With rVV10, we obtain for iron tribromide (R-3) (biaxially strained by -2.4% in the (0001) plane) a lattice parameter a of 6.324 Å and a unit cell dimension c of 18.09 Å. As measured, unstrained FeBr3 (α-TiCl3 type, R-3) has a = 6.42, c = 18.4 Å (X-ray diffraction).
Calculations on the (010) face of scotlandite (lead sulphite) (film thickness 5.3 Å) with DFT-PBEsol yield a theoretical band gap of 3.27 eV.
With PET-OMat-S (machine-learned potential), we obtain for the (10-10) surface of CrPtTe2 (P-3m1) (10.9 Å film) (remark: doubtful: the cells may differ in a second way, such as a distortion that only some of them made, so their differences needn't come from the stated change) a surface energy per unit area of 0.27 J/m².
With PBE0, we obtain for Ba2SrTi3O9 (P4mm) a theoretical largest gap near E_F of 4.046 eV and a theoretical HOMO-LUMO energy gap ΔE_HL of 4.046 eV.
Calculations on the Cu3AlIn2O6 (010) surface (C2/m) (film thickness 14.2 Å) with DFT-PBEsol yield a surface energy per unit area of 1.09 J/m².
Calculations on the ordered In0.25Al0.75As (100) surface (I4/mmm) (film thickness 10.7 Å) with DFT (LDA) yield a theoretical band gap of 0.00 eV.
Calculations on a neutral Mo vacancy (site 4 of 5) in ordered W0.125Mo0.875N (Cm) (32-atom supercell, referenced to the pure elements) with DFT-PBE yield a ΔE_f of 0.80 eV.
Calculations on the CoNiAs2 (10-10) surface (P-3m1) (film thickness 9.4 Å) with DFT-PBEsol yield an E_vac − E_F of 4.93 eV.